Crystal  Symmetry  System  Theory  Mean density of states in a window of roughly ±0.4 eV centred on E_F [states/eV per atom]
Sr2PtLi  Cm  -  SCAN  0.558
TiV5Sb2  P-4m2  neutral V vacancy (site 1 of 2), 32-atom cell  GGA-PBEsol  1.084